Computed values

According to SevenNet-l3i5+D3(BJ) (machine-learned potential), a neutral vacant cadmium site (VCd) (site 6 of 6) in Cd₃S₄Zn (No. 6) (32-atom cell, from the pure elements) has an E_f of 3.27 eV. At the r2SCAN level, a neutral vacant nickel site (VNi) (site 3 of 3) in FeNi₅Pt₂ (No. 65) (32-atom cell, from the pure elements) (remark: doubtful: it includes the strain energy of another functional's geometry) shows an E_f of 0.93 eV. At the TM level, a neutral bismuth antisite on the palladium site (BiPd) (site 1 of 4) in BiHf₂Pd₉ (No. 123) (24-atom cell, from the pure elements) (remark: doubtful: it includes the strain energy of another functional's geometry) shows an E_f of 2.25 eV. At the SevenNet-0 (machine-learned potential) level, a neutral vacant bismuth site (VBi) in BiSi₂Sr₅ (No. 140) (32-atom cell, from the pure elements) shows an E_f of 2.81 eV. At the r2SCAN+SOC level, the neutral platinum self-interstitial (Ptᵢ) in B₂Pt₅ (No. 2) (28-atom cell, B-rich) (remark: doubtful: it includes the strain energy of another functional's geometry) shows an E_f of 1.87 eV. At the HSE06 level, a neutral O interstitial in AlB4N5 (I-4) (30-atom cell, from the pure elements) shows an E_f of 3.56 eV. According to SG4, a neutral vacant tin site (VSn) (site 2 of 3) in Ca₂Ir₃RhSn₄ (No. 115) (30-atom cell, from the pure elements) (remark: doubtful: it includes the strain energy of another functional's geometry) has an E_f of 3.03 eV. At the HSE06 level, a neutral Pt vacancy (site 1 of 4) in Pt2Cu (P3m1) (36-atom cell, Pt-rich) (remark: doubtful: it includes the strain energy of another functional's geometry) shows an E_f of 1.63 eV. At the r2SCAN+rVV10 level, a neutral interstitial hydrogen atom (Hᵢ) in Cl₆Cs₂CuMn (No. 139) (30-atom cell, from the pure elements) (remark: doubtful) shows an E_f of 0.46 eV. At the r2SCAN level, the neutral nitrogen self-interstitial (Nᵢ) in N₂ScY (No. 160) (48-atom cell, from the pure elements) shows an E_f of 2.70 eV. At the PBEsol level, a neutral vacant iodine site (VI) in Ac₃IO₄ (No. 123) (32-atom cell, from the pure elements) shows an E_f of 3.75 eV. At the PET-MAD-S 1.6 (machine-learned potential) level, a neutral germanium antisite on the carbon site (GeC) in C₂GeHf₄Si (No. 187) (32-atom cell, from the pure elements) shows an E_f of 3.19 eV.